DFT results

the reaction TaCl3* → TaCl2* + Cl* on Al-terminated Al3Ta(110) by rev-vdW-DF2 (remark: this method puts whole depositions too far uphill) -> ΔrE for separately adsorbed species 0.03 eV
the gas-phase ion-pair formation e⁻ + GeH3Cl → GeH3⁺ + Cl⁻ + e⁻ by ωB97M-V//ωB97X-D3(BJ) (remark: not checked against measurements) -> thermochemical threshold Eth(0 K) 8.41 eV
bcc W(100) under a thin melt-quenched TaN layer, layer of 44 atoms per nm², mean of 2 samples, 161 Å² surface cell by LAK + Boltzmann transport (remark: the same calculation in r2SCAN missed its lab check; a learned potential made the layer; the bare face reconstructs in this cell) -> complement of the specularity parameter, 1 - p (0 for specular scattering) 0.730, dρ/d(1/t) per surface in the thick-film limit 16.75 μΩ cm nm
the reaction H2* → 2 H* on Ru(0001) precovered with 5.9 I per nm², 1.02 nm² cell by rev-vdW-DF2 -> breaking H–H bond length in the transition state 1.22 angstrom, absolute value of the transition-state imaginary frequency, frozen slab 769 1/cm, net QTAIM charge on the adsorbate in the transition state -0.13 e, zero-point energy correction to the forward activation energy -0.08 eV
Ge-doped tetragonal Hf0.5Zr0.5O2 (P42/nmc) with 6.25% of the cation sites substituted, -3% biaxial strain relative to the polar phase's (111) plane, lowest-energy orientation for this phase, one Hf15Zr15Ge2O64 SQS cell by DFT-PBEsol (remark: not checked against measurements; the tetragonal cell is distorted, and is tetragonal only on average) -> pseudocubic lattice parameter, shortest axis 5.071 angstrom, second-longest pseudocubic lattice parameter 5.089 angstrom, pseudocubic long-axis length 5.256 angstrom
process PtI4(g) + e⁻ → PtI3(g) + I⁺(g) + 2e⁻ by CCSD(T)//ωB97X-D3(BJ) (remark: not checked against measurements; includes a large, rough spin-orbit shift) -> thermochemical threshold Eth(0 K) 11.20 eV
reaction BC* → B* + C* on Ni-terminated δ-Ni2Si(100) (axes b < a < c) by harmonic transition-state theory on RPBE//rev-vdW-DF2 -> log₁₀ of the forward rate constant kf (s⁻¹) at 200 °C 2.2, log₁₀ of the forward rate constant kf (s⁻¹) at 300 °C 4.1, log₁₀ of the forward rate constant kf (s⁻¹) at 400 °C 5.5, log10 of the reverse rate coefficient in s⁻¹ per surface site at 300 °C, for unit coverages of the reacting species 8.8
bare α-Al2O3(0001), reaction Al(hfac)* + Hhfac(g) → Al(hfac)2* + H* (on O) at a top Al atom (originally bonded to 3 O), 1.37 nm² cell by HSE06-D3(BJ)//r2SCAN+rVV10 (remark: not checked against measurements; crowded by its periodic images) -> reaction energy of ligand uptake -2.34 eV
amorphous Si46N32C26H28 (SiCN:H, [H] = 21 at.%), one triplet O2 molecule, lowest-energy interstitial site of one cell, centre 2.13 Å from the nearest pristine host atom, shortest contact with the host O···H 2.39 Å, static configuration by r2SCAN+rVV10 (remark: the glass is a bond-switching model; bonds of the glass change; the search can miss sites where the gas takes an electron or reacts; for the intact gas, which may also react with the glass) -> maximum guest harmonic frequency in the frozen-host approximation 1560 1/cm, 2nd highest harmonic frequency of the guest (host atoms fixed) 130 1/cm, guest harm. vib. freq. (3rd highest, glass fixed) 110 1/cm, 4th highest harmonic normal-mode frequency of the gas species with the glass network fixed 80 1/cm, 5th highest harmonic normal-mode frequency of the gas species with the glass network fixed 60 1/cm, 6th highest harmonic normal-mode frequency of the gas species with the glass network fixed 30 1/cm
diffusion of the Co vacancy along the coincidence interface of Si-terminated CoSi2(111) with Ta-terminated WC-type TaN(0001), near-coincidence 7:12 cell, rotated through 10.9°, TaN layer under -2.2% and -2.2% in-plane strain by RPBE (remark: the same calculation in r2SCAN missed its lab check; an idealized interface) -> segregation energy relative to the same defect in bulk CoSi2 (negative = favourable) -0.65 eV
monoclinic HfO2(-111) hydroxylated to 2.3 bridged and 2.3 terminal OH groups/nm², O atom (in C7H12HfNO; bonded to H and Hf, and to Hf of the surface) of the adsorbed product of the step O-Hf(C5H5)(NMe2)2* + H2O → O-Hf(C5H5)(NMe2)(OH)* + HNMe2 (earlier: HfCp(NMe2)3 binds at O-H and loses NMe2 as HNMe2), adsorbed at an areal density of 0.76/nm² by r2SCAN+rVV10 (remark: the product may have lower forms) -> bonded O–H distance 0.96 angstrom, bonded O–Hf distance 2.10 angstrom, length of the O-Hf bond to the substrate 2.16 angstrom, perpendicular height above the outermost heavy atom of the adsorbate-free substrate 0.5 angstrom
gas-phase reaction Mn(tfac)2 → Mn(tfac) + tfac, tfac: trifluoroacetylacetonato by PBE0-D3(BJ) (remark: not checked against measurements) -> bond-breaking enthalpy at 298 K 443.7 kJ mol⁻¹, ΔS of reaction at T = 298 K and p = 1 bar 203 J/(mol K)
gas-phase reaction Ca(OMe)2 → Ca(OMe) + OMe by ωB97M(2)//PBE0-D3(BJ) (remark: not checked against measurements) -> bond-breaking enthalpy at 298 K 388.5 kJ mol⁻¹
bare W(110), tricarbonyl(cycloheptatriene)molybdenum adsorbed on a full inhibitor layer of aniline (bound by aniline → C6H6N* + ½ H2; 2.0 per nm²), less one molecule per cell,, 1.48 nm² cell by r2SCAN+rVV10 (remark: the adsorbed molecule has taken so much charge that it has all but reacted) -> minimum C(molecule)–W(surface) distance 2.14 angstrom, minimum Mo(molecule)–W(surface) distance 2.74 angstrom, height of the precursor Mo atom above the topmost heavy atom of the undisturbed layer -0.2 angstrom, adsorbate net charge from Bader analysis -3.13 e
gas-phase reaction InMe2(CH2Ph) → InMe2 + CH2Ph by a collision-limit estimate on PBE0-D3(BJ) (remark: not checked against measurements) -> upper bound on log10(k∞/s⁻¹) at 200 °C -3.6, upper bound on log10(k∞/s⁻¹) at 300 °C 0.5, upper bound on log10(k∞/s⁻¹) at 400 °C 3.3
[Ir(H2O)6]³⁺ in aqueous solution, octahedrally coordinated, singlet spin state by B3LYP-D4/C-PCM with 12 explicit outer waters -> average Ir–OH₂ bond length 2.066 angstrom, average number of solute–outer water hydrogen bonds with the solute as donor 12, average number of HBs accepted from the outer solvating waters 2.7
near-interface indium vacancy in a-HfO2/a-In3GaZn2O8, a-In3GaZn2O8 side of interface 1, d = 3.2 Å by HISS (remark: one site in one model; the glass itself may hold the carrier; the same calculation in HSE06 missed its lab check) -> Fermi level above the amorphous In3GaZn2O8 VBM at which charge states -1 and -3 have equal formation energy 2.22 eV
Co(CO) on Co/Si-terminated CoSi2(110) by RPBE//rev-vdW-DF2 (remark: the same calculation in rev-vdW-DF2 missed its lab check) -> formation energy w.r.t. Co(s) + CH4(g) + H2O(g) + H2(g) 0.30 eV
W_6/F-TiN(111) (full F layer on the next N sites), lowest-energy non-flat-lying structure by r2SCAN+rVV10 (remark: the heaped form may be barely stable, or a saddle; an idealized termination) -> shortest intracluster W–W distance 2.37 angstrom, nearest-neighbour distance to surface F 2.12 angstrom, net Bader charge of the cluster 1.02 e, Hirshfeld-partitioned net spin moment on the supported cluster 0.9 μ_B, cluster–substrate binding energy excluding the relaxation of the detached cluster (positive = bound) 2.41 eV
bare β-Si3N4(0001), reaction Hf(NMe2)4 → Hf(NMe2)3* + NMe2* (dissociative adsorption), in-plane supercell area 1.50 nm² by r2SCAN+rVV10 -> ΔE_ZPE of adsorption, prior to reaction 0.09 eV
sinoite (Si2ON2), substitutional Cu on the Si site by DFT-r2SCAN (remark: the spin is unsure) -> local magnetic moment on the Cu atom in charge state 0, within its PAW sphere 0.96 μ_B, local magnetic moment on the Cu atom in charge state -1, within its PAW sphere 0.88 μ_B, local magnetic moment on the Cu atom in charge state -2, within its PAW sphere 0.64 μ_B
4H-SiC in P63mc, interstitial Co, 4H polytype, charge +1, spin 1, about C3v symmetry, nucleus: Co with 6 C at 2.12 to 2.29 Å and 6 Si at 2.12 to 2.53 Å, part of the defect and with the most spin by DD-PBE0 on HSE06 geometries (remark: transition-metal guests' couplings missed their lab check; the orbital term is left out, and may be large) -> A_iso(⁵⁹Co) -137 MHz, ⁵⁹Co anisotropic HFCC T (A∥ = a_iso + 2T) -2.84 MHz
gas-phase reaction SiCl(CH3)3 + Si(NH2)(OSiH3)3 → Si(CH3)3(NH2) + SiCl(OSiH3)3, second reactant: a molecular model of an amino group on oxide; surface modeled: silicon oxynitride by r2SCAN-D4//ωB97X-D3(BJ) (remark: not checked against measurements) -> TS enthalpy at 298 K relative to separated reactants (singlet pathway, step 1 of 2) 78.3 kJ mol⁻¹
amorphous InGaZnO4 (a-InGaZnO4), In atom (bonded to 5 O; 2.56 Å from the defect) at interstitial H (charge +1; as a hydroxyl; nearest metals Ga at 2.6 Å, In at 2.6 Å, Zn at 2.6 Å, Zn at 2.9 Å and Ga at 3.2 Å) by DFT-r2SCAN (remark: not checked against measurements; a learned potential made the glass; includes a lasting rearrangement of the glass; without the cell's charged background, about 0.2 eV higher per unit of positive charge; with the core hole its sign may differ) -> initial-state ΔBE(In 1s) vs. the In mean in the defect-free film -0.08 eV, ΔEB(In 1s, initial state) with respect to the same site in the defect-free cell -0.09 eV
As2Se3 in C2/m, Cr on As's site, on the 4i site with 6 Se neighbours at a mean 2.68 Å, with the pure elements as reservoirs by rev-vdW-DF2 with HSE06 band edges (remark: not checked against measurements) -> formation energy with the Fermi level at midgap -1.12 eV, favored charge state for the Fermi level at the gap center 0.00 e
an adlayer of OH on Si-terminated HfSi(210) (axes b < c < a), 1.07 nm² cell by rev-vdW-DF2 (remark: not checked against measurements; the surface itself rearranges; at best metastable in rev-vdW-DF2) -> average formation energy per adsorbed species at 13.1 per square nanometre, relative to H2O and H2 in the gas phase -0.95 eV, average formation energy per adsorbed species at 15.0 per square nanometre, relative to H2O and H2 in the gas phase -0.93 eV
Al(C2H5)I(ads) on Al3Ti(110) with Al termination by r2SCAN+rVV10//rev-vdW-DF2 (remark: the same calculation in rev-vdW-DF2 missed its lab check) -> formation energy w.r.t. Al(s) + CH4(g) + HI(g) + H2(g) -0.94 eV
a-InGaZnO (In:Ga:Zn = 1:3:2), O atom (bonded to 2 In and 2 Zn; 3.94 Å from the defect) at interstitial H (charge -1; as a hydroxyl; nearest metals Zn at 2.4 Å, Zn at 2.5 Å, Ga at 2.5 Å, Zn at 2.8 Å and In at 3.1 Å) by DFT-r2SCAN (remark: such values missed their lab check; a learned potential made the glass; metals trap two of the electrons, and in HSE06 such forms are almost never as stable as charge +1; includes a lasting rearrangement of the glass; the sign means little, as η is near 1) -> oxygen-17 quadrupolar coupling C_Q -2.49 MHz, EFG tensor asymmetry 0.90
SiO2(101) surface in the α-cristobalite phase with a silanol number of 4.9 OH/nm² (single silanols), etch step (*O)3HfF + HCl(g) → (*O)2HfClF···*OH (HCl adding across the Hf-O back bond; Hf in place of the reacting Si atom), A_cell = 1.63 nm² by transition-state theory on HSE06-D3(BJ)//r2SCAN+rVV10 with a ωB97M-V cluster correction (remark: r2SCAN+rVV10 missed its lab check on barriers; a lower adsorbed state, with the proton already passed, may exist) -> common logarithm of the rate coefficient in s⁻¹ for crossing the barrier from the adsorbed state at 25 °C 6.7, common logarithm of the rate coefficient in s⁻¹ for crossing the barrier from the adsorbed state at 250 °C 9.0, common logarithm of the rate coefficient in s⁻¹ for crossing the barrier from the adsorbed state at 600 °C 10.2
beta-SrSi2 in I4_1/amd, No. 141, r2SCAN-optimized geometry by r2SCAN with spin–orbit coupling + Boltzmann transport with a constant mean free path (remark: not checked against measurements) -> [ρ(B) − ρ(0)]/ρ(0) (orbital, B ⊥ J, mean of three axes, Bλ = 100 T nm) 2.3 %, [ρ(B) − ρ(0)]/ρ(0) (orbital, B ⊥ J, mean of three axes, Bλ = 1000 T nm) 50 %, longitudinal orbital MR (three-axis average, field × mean free path = 100 T nm) 1.2 %, longitudinal orbital MR (three-axis average, field × mean free path = 1000 T nm) 21 %
a-InGaZnO (In:Ga:Zn = 3:1:2), O atom (bonded to 3 In; 3.76 Å from the defect) at interstitial H (charge -1; as a hydroxyl; nearest metals Ga at 2.4 Å, In at 2.6 Å, In at 2.7 Å, Zn at 3.3 Å and In at 3.6 Å) by HSE06 on r2SCAN geometries (remark: such values missed their lab check; a learned potential made the glass; it may ionize in a larger cell; metals trap two of the electrons, and in HSE06 such forms are almost never as stable as charge +1) -> oxygen-17 quadrupolar coupling C_Q 6.09 MHz
Zr3O in P6_322, No. 182, r2SCAN-optimized geometry by r2SCAN with spin–orbit coupling + Boltzmann transport with a constant mean free path (remark: the same calculation in r2SCAN missed its lab check; so anisotropic that a polycrystal's value can lie far from the mean) -> apparent carrier concentration from the magnitude of the mean Hall coefficient at 295 K 3.09 ×10²² cm⁻³, Hall mobility per nm of mean free path at 295 K 0.952 cm²/Vs